Calculated properties

Compound & Case & Method & Remark & Result \\
\hline
the aqueous cleavage of the Si-Br bond of SiH2(SiH3)-Br (a cluster model of silicon after a halogen's etch) by HF & 3 further explicit waters, etchant at 1 mol/L, associative path & LC-ωPBE-D3(BJ)/SMD//B3LYP-D4 & this method missed its lab check; the change with temperature is unreliable; rough, as its top isn't a saddle & log₁₀(k$_{TST}$/s⁻¹) per bond (80 °C, [etchant] = 1 M) 6.9 \\
aqueous cleavage of the Si-O bond of SiF-O at a bridgehead of the cage Si(OSiH2O)3SiH (a cluster model of SiO2) by HF & 3 further explicit waters, etchant at 1 mol/L, associative path & LC-ωPBE-D3(BJ)/SMD//B3LYP-D4 & this method missed its lab check; the change with temperature is unreliable & log₁₀(k$_{TST}$/s⁻¹) per bond (80 °C, [etchant] = 1 M) 2.8 \\
oxidative attack of H$_2$O$_2$ together with HF on the Si–Si bond of the silicon model cluster SiH$_2$F-SiH$_3$ in water & 3 further explicit waters, etchant at 1 mol/L, its parts already together, one-step oxidation & DLPNO-CCSD(T)/CBS//B3LYP-D4 plus ωB97M-V/SMD solvation & this method missed its lab check; the change with temperature is unreliable & decadic logarithm of the Eyring–Polanyi rate per bond in s⁻¹ at 80 °C with the pre-formed etchant complex at 1 mol dm⁻³ -0.7 \\
aqueous Ti(OH)$_3$-OTi(OH)$_3$ + H$_3$PO$_4$ reaction (Ti–O cleavage, TiO$_2$ cluster model) & 2 further explicit waters, etchant at 1 mol/L, a path on which the metal first binds the new group & r2SCAN-D4/SMD//B3LYP-D4 & this method missed its lab check; the change with temperature is unreliable; B3LYP-D4 and ωB97M-V disagree, so the saddle may be misplaced; the metal has fewer neighbors than in many solids, so may react far more easily than its film; the metal may hold too few waters; ωB97M-V's barriers on metals are below measured ones; forms with a further bridge, which can be much lower, were left out & log₁₀(k$_{TST}$/s⁻¹) per bond (80 °C, [etchant] = 1 M) 4.7; log₁₀(k$_{TST}$/s⁻¹) per bond (160 °C, [etchant] = 1 M) 6.4 \\
aqueous acid attack by H$_3$O⁺ on cluster-modeled SiGe (SiH(GeH$_3$)(OH)-GeH$_3$) with hydrolytic Si-Ge bond rupture & 3 further explicit waters, etchant at 1 mol/L, direct path with no adduct & ωB97M-V/C-PCM//B3LYP-D4 & this method missed its lab check; the change with temperature is unreliable; probably too high, as the hydronium must stay beside the bond; ωB97M-V's barriers for Ge and SiGe are far above those from measured etch rates & log₁₀(k$_{TST}$/s⁻¹) per bond (80 °C, [etchant] = 1 M) -12.9; log₁₀(k$_{TST}$/s⁻¹) per bond (160 °C, [etchant] = 1 M) -10.1 \\
aqueous acid attack by H$_3$O⁺ on cluster-modeled AlN (Al(OH)F(H$_2$O)-NHAl(OH)$_2$(H$_2$O)) with hydrolytic Al-N bond rupture & 3 further explicit waters, etchant at 1 mol/L, hydrolysis & PBE0-D3(BJ)/SMD//B3LYP-D4 & this method missed its lab check; the change with temperature is unreliable; the metal has fewer neighbors than in many solids, so may react far more easily than its film; the metal may hold too few waters; ωB97M-V's barriers on metals are below measured ones; forms with a further bridge, which can be much lower, were left out & log₁₀(k$_{TST}$/s⁻¹) per bond (80 °C, [etchant] = 1 M) 3.0; log₁₀(k$_{TST}$/s⁻¹) per bond (160 °C, [etchant] = 1 M) 4.7 \\
aqueous peracetic acid oxidizing the Si-Si bond of the SiGe model cluster SiF$_3$-Si(SiH$_3$)$_2$GeH$_3$ & 3 further explicit waters, etchant at 1 mol/L, multistep oxidation & ωB97M-V/C-PCM//B3LYP-D4 & this method missed its lab check; the change with temperature is unreliable & log₁₀(k$_{TST}$/s⁻¹) per bond (80 °C, [etchant] = 1 M) 3.3 \\
the aqueous oxidation of the Si-H bond of Si(SiH3)(OH)2-H (a cluster model of silicon) by H2O2 with F⁻ & 3 further explicit waters, etchant at 1 mol/L, its parts already together, multistep oxidation & LC-ωPBE-D3(BJ)/SMD//B3LYP-D4 & this method missed its lab check; the change with temperature is unreliable & decadic logarithm of the Eyring–Polanyi rate per bond in s⁻¹ at 80 °C with the pre-formed etchant complex at 1 mol dm⁻³ -7.0 \\
aqueous-phase Y–O bond scission by HF + H$_3$O⁺ in the Y$_2$O$_3$ model cluster Y(OH)$_2$(H$_2$O)-OY(OH)$_2$(H$_2$O) & 3 further explicit waters, etchant at 1 mol/L, its parts already together, a path on which the metal first binds the new group & ωB97M-V/SMD//B3LYP-D4 & this method missed its lab check; the change with temperature is unreliable; the metal has fewer neighbors than in many solids, so may react far more easily than its film; the metal may hold too few waters; ωB97M-V's barriers on metals are below measured ones; forms with a further bridge, which can be much lower, were left out & decadic logarithm of the Eyring–Polanyi rate per bond in s⁻¹ at 80 °C with the pre-formed etchant complex at 1 mol dm⁻³ 6.5 \\
wet OH⁻ etch of the Si-O bond of Si(OH)$_3$-OAl(OH)$_3$⁻ (Al-silicate cluster) & 3 further explicit waters, etchant at 1 mol/L, associative path & r2SCAN-D4/SMD//B3LYP-D4 & this method missed its lab check; the change with temperature is unreliable; continuum solvation is poor at so high a charge; the metal has fewer neighbors than in many solids, so may react far more easily than its film; the metal may hold too few waters; forms with a further bridge, which can be much lower, were left out & log₁₀(k$_{TST}$/s⁻¹) per bond (80 °C, [etchant] = 1 M) 1.9 \\
cleavage of the Si-N bond of Si(NH$_2$)$_2$-NH in ring Si(NH$_2$)$_2$NH(SiH$_2$NH)$_3$, a cluster model of silicon nitride, by HF plus H$_3$O⁺ in water & 3 further explicit waters, etchant at 1 mol/L, its parts already together, associative path & r2SCAN-D4/SMD//B3LYP-D4 & this method missed its lab check; the change with temperature is unreliable; another path, with a much lower barrier, may be taken instead; ωB97M-V's Si-N barriers are far below those from measured etch rates & decadic logarithm of the Eyring–Polanyi rate per bond in s⁻¹ at 80 °C with the pre-formed etchant complex at 1 mol dm⁻³ 6.8 \\
aqueous Si(OSiH$_3$)$_2$(OH)-OH + HF reaction (Si–O cleavage, SiO$_2$ cluster model) & 3 further explicit waters, etchant at 1 mol/L, associative path & ωB97M-V/C-PCM//B3LYP-D4 & this method missed its lab check; the change with temperature is unreliable & log₁₀(k$_{TST}$/s⁻¹) per bond (80 °C, [etchant] = 1 M) 1.7 \\
the aqueous cleavage of the Ge-Si bond of GeH3-SiH3 (a cluster model of SiGe) by HF with H3O⁺ & 3 further explicit waters, etchant at 1 mol/L, its parts already together, direct path with no adduct & r2SCAN-D4/SMD//B3LYP-D4 & this method missed its lab check; the change with temperature is unreliable; ωB97M-V's barriers for Ge and SiGe are far above those from measured etch rates & decadic logarithm of the Eyring–Polanyi rate per bond in s⁻¹ at 80 °C with the pre-formed etchant complex at 1 mol dm⁻³ -15.4 \\
aqueous cleavage of the Si-B bond of SiH2(OH)-BH3⁻ (a cluster model of boron-doped silicon) by F⁻ with NH4⁺ & 3 further explicit waters, etchant at 1 mol/L, its parts already together, direct path with no adduct & PBE0-D3(BJ)/SMD//B3LYP-D4 & this method missed its lab check; the change with temperature is unreliable & decadic logarithm of the Eyring–Polanyi rate per bond in s⁻¹ at 80 °C with the pre-formed etchant complex at 1 mol dm⁻³ -5.9 \\
aqueous oxidation of the Si-H bond of Si(SiH3)(NH2)(OH)-H (a cluster model of silicon with nitrogen) by HO2⁻ & 3 further explicit waters, etchant at 1 mol/L, multistep oxidation & ωB97M-V/C-PCM//B3LYP-D4 & this method missed its lab check; the change with temperature is unreliable; probably overstates the barrier, as another protonated group would leave first; B3LYP-D4 and ωB97M-V disagree, so the saddle may be misplaced; probably too high, as this functional overestimates saddles with a long O-O bond & log₁₀(k$_{TST}$/s⁻¹) per bond (80 °C, [etchant] = 1 M) 4.0 \\
HCl-assisted H$_2$O$_2$ oxidation of the Si–H bond in Si(SiH$_3$)F$_2$-H in water (Si cluster model) & 3 further explicit waters, etchant at 1 mol/L, its parts already together, multistep oxidation & r2SCAN-D4/SMD//B3LYP-D4 & this method missed its lab check; the change with temperature is unreliable & decadic logarithm of the Eyring–Polanyi rate per bond in s⁻¹ at 80 °C with the pre-formed etchant complex at 1 mol dm⁻³ 3.0 \\
the aqueous oxidation of the Zn-S bond of Zn(OH)(H2O)2-SH (a cluster model of ZnS) by H2O2 & 3 further explicit waters, etchant at 1 mol/L, multistep oxidation & PBE0-D3(BJ)/SMD//B3LYP-D4 & this method missed its lab check; the change with temperature is unreliable; the metal has fewer neighbors than in many solids, so may react far more easily than its film; the metal may hold too few waters; ωB97M-V's barriers on metals are below measured ones & log₁₀(k$_{TST}$/s⁻¹) per bond (80 °C, [etchant] = 1 M) -3.8 \\
Si(NHSiH$_3$)(OH)$_2$-NHSiH$_3$ + N(CH$_3$)$_4$⁺/OH⁻ reaction in water (Si–N cleavage, silicon nitride cluster model) & 3 further explicit waters, etchant at 1 mol/L, its parts already together, associative path & ωB97M-V/C-PCM//B3LYP-D4 & this method missed its lab check; the change with temperature is unreliable; ωB97M-V's Si-N barriers are far below those from measured etch rates & decadic logarithm of the Eyring–Polanyi rate per bond in s⁻¹ at 80 °C with the pre-formed etchant complex at 1 mol dm⁻³ 3.8 \\
Si–N scission by H2O (aq, H$_3$PO$_4$-assisted) at corner SiH-NH of cage Si$_4$(NH)$_6$ (Si3N4 cluster model, H at other corners) & 3 further explicit waters, etchant at 1 mol/L, associative path & r2SCAN-D4/SMD//B3LYP-D4 & this method missed its lab check; the change with temperature is unreliable; rough, as its top isn't a saddle; ωB97M-V's Si-N barriers are far below those from measured etch rates & log₁₀(k$_{TST}$/s⁻¹) per bond (80 °C, [etchant] = 1 M) 10.7; log₁₀(k$_{TST}$/s⁻¹) per bond (160 °C, [etchant] = 1 M) 9.4 \\
the aqueous cleavage of the Si-Ge bond of Si(GeH3)3-GeH3 (a cluster model of SiGe) by HF with H3O⁺ & 3 further explicit waters, etchant at 1 mol/L, its parts already together, direct path with no adduct & PBE0-D3(BJ)/SMD//B3LYP-D4 & this method missed its lab check; the change with temperature is unreliable; ωB97M-V's barriers for Ge and SiGe are far above those from measured etch rates & decadic logarithm of the Eyring–Polanyi rate per bond in s⁻¹ at 80 °C with the pre-formed etchant complex at 1 mol dm⁻³ -11.5 \\
the aqueous cleavage of the Ga-O bond of GaF2(H2O)-OGa(OH)2(H2O) (a cluster model of Ga2O3) by HCl & 3 further explicit waters, etchant at 1 mol/L, its parts already together, a path on which the metal first binds the new group & PBE0-D3(BJ)/SMD//B3LYP-D4 & this method missed its lab check; the change with temperature is unreliable; the metal has fewer neighbors than in many solids, so may react far more easily than its film; the metal may hold too few waters; ωB97M-V's barriers on metals are below measured ones; forms with a further bridge, which can be much lower, were left out & decadic logarithm of the Eyring–Polanyi rate per bond in s⁻¹ at 80 °C with the pre-formed etchant complex at 1 mol dm⁻³ 8.3 \\
the aqueous oxidation of the Si-Si bond of SiH2(SiH3)-SiH3 (a cluster model of silicon) by H2O2 & 6 further explicit waters, etchant at 1 mol/L, multistep oxidation & LC-ωPBE-D3(BJ)/SMD//B3LYP-D4 & this method missed its lab check; the change with temperature is unreliable & log₁₀(k$_{TST}$/s⁻¹) per bond (80 °C, [etchant] = 1 M) -10.0 \\
the aqueous cleavage of the Si-O bond of SiF3-OSi(OH)3 (a cluster model of SiO2) by acid hydrolysis with H3O⁺ & 2 further explicit waters, etchant at 1 mol/L, associative path & PBE0-D3(BJ)/SMD//B3LYP-D4 & this method missed its lab check; the change with temperature is unreliable; probably too high, as the hydronium must stay beside the bond & log₁₀(k$_{TST}$/s⁻¹) per bond (80 °C, [etchant] = 1 M) -0.5; log₁₀(k$_{TST}$/s⁻¹) per bond (160 °C, [etchant] = 1 M) 0.0 \\
the aqueous cleavage of the Si-O bond of Si(CH3)2(OH)-OSiH3 (a cluster model of a low-k organosilicate) by HF with H3PO4 & 3 further explicit waters, etchant at 1 mol/L, its parts already together, associative path & r2SCAN-D4/SMD//B3LYP-D4 & this method missed its lab check; the change with temperature is unreliable & decadic logarithm of the Eyring–Polanyi rate per bond in s⁻¹ at 80 °C with the pre-formed etchant complex at 1 mol dm⁻³ 1.9; decadic logarithm of the Eyring–Polanyi rate per bond in s⁻¹ at 160 °C with the pre-formed etchant complex at 1 mol dm⁻³ 2.1 \\
the aqueous cleavage of the Si-O bond of SiF3-OSiH3 (a cluster model of SiO2) by H3PO4 with H3O⁺ & 3 further explicit waters, etchant at 1 mol/L, its parts already together, associative path & LC-ωPBE-D3(BJ)/SMD//B3LYP-D4 & this method missed its lab check; the change with temperature is unreliable; rough, as its top isn't a saddle & decadic logarithm of the Eyring–Polanyi rate per bond in s⁻¹ at 80 °C with the pre-formed etchant complex at 1 mol dm⁻³ 2.6; decadic logarithm of the Eyring–Polanyi rate per bond in s⁻¹ at 160 °C with the pre-formed etchant complex at 1 mol dm⁻³ 2.6 \\
the aqueous cleavage of the Si-H bond of SiH(SiH3)F-H (a cluster model of silicon) by F⁻ & 3 further explicit waters, etchant at 1 mol/L, associative path & ωB97M-V/C-PCM//B3LYP-D4 & this method missed its lab check; the change with temperature is unreliable & log₁₀(k$_{TST}$/s⁻¹) per bond (80 °C, [etchant] = 1 M) -1.6 \\
the aqueous oxidation of the Si-H bond of SiH2(SiH3)-H (a cluster model of silicon) by H2O2 with HF & 3 further explicit waters, etchant at 1 mol/L, its parts already together, multistep oxidation & ωB97M-V/C-PCM//B3LYP-D4 & this method missed its lab check; the change with temperature is unreliable & decadic logarithm of the Eyring–Polanyi rate per bond in s⁻¹ at 80 °C with the pre-formed etchant complex at 1 mol dm⁻³ -11.0 \\
aqueous-phase Si–Ge bond scission by HF + H$_3$O⁺ in the SiGe model cluster SiH(OH)$_2$-GeH$_3$ & 3 further explicit waters, etchant at 1 mol/L, its parts already together, associative path & r2SCAN-D4/SMD//B3LYP-D4 & this method missed its lab check; the change with temperature is unreliable; ωB97M-V's barriers for Ge and SiGe are far above those from measured etch rates & decadic logarithm of the Eyring–Polanyi rate per bond in s⁻¹ at 80 °C with the pre-formed etchant complex at 1 mol dm⁻³ 0.2 \\
aqueous oxidation of the Ge-H bond of GeH$_2$(SiH$_3$)-H (a SiGe cluster model) by H$_2$O$_2$ with HF & 3 further explicit waters, etchant at 1 mol/L, its parts already together, one-step oxidation & PBE0-D3(BJ)/SMD//B3LYP-D4 & this method missed its lab check; the change with temperature is unreliable; B3LYP-D4 and ωB97M-V disagree, so the saddle may be misplaced; ωB97M-V's barriers for Ge and SiGe are far above those from measured etch rates & decadic logarithm of the Eyring–Polanyi rate per bond in s⁻¹ at 80 °C with the pre-formed etchant complex at 1 mol dm⁻³ -6.3 \\
aqueous Si(OH)$_3$-N(CH$_3$)SiH$_3$ + H$_3$PO$_4$ reaction (Si–N cleavage, SiCN cluster model) & 3 further explicit waters, etchant at 1 mol/L, associative path & ωB97M-V/C-PCM//B3LYP-D4 & this method missed its lab check; the change with temperature is unreliable; ωB97M-V's Si-N barriers are far below those from measured etch rates & log₁₀(k$_{TST}$/s⁻¹) per bond (80 °C, [etchant] = 1 M) 6.8; log₁₀(k$_{TST}$/s⁻¹) per bond (160 °C, [etchant] = 1 M) 5.8 \\
Sc silicate Sc-O scission by H$_2$O$_2$(aq) (cluster model Sc(OH)$_2$(H$_2$O)-OSi(OH)$_3$, no O-O scission) & 3 further explicit waters, etchant at 1 mol/L, a path on which the metal first binds the new group & r2SCAN-D4/SMD//B3LYP-D4 & this method missed its lab check; the change with temperature is unreliable; the metal has fewer neighbors than in many solids, so may react far more easily than its film; the metal may hold too few waters; ωB97M-V's barriers on metals are below measured ones; forms with a further bridge, which can be much lower, were left out & log₁₀(k$_{TST}$/s⁻¹) per bond (80 °C, [etchant] = 1 M) 5.5 \\
oxidation of the Si-Si bond of SiH(OH)-Si by H$_2$O$_2$ with HCl in water, on an edge of a ten-atom silicon cage capped with H as on a (100) face (cluster model) & 3 further explicit waters, etchant at 1 mol/L, its parts already together, multistep oxidation & r2SCAN-D4/SMD//B3LYP-D4 & this method missed its lab check; the change with temperature is unreliable & decadic logarithm of the Eyring–Polanyi rate per bond in s⁻¹ at 80 °C with the pre-formed etchant complex at 1 mol dm⁻³ 0.2 \\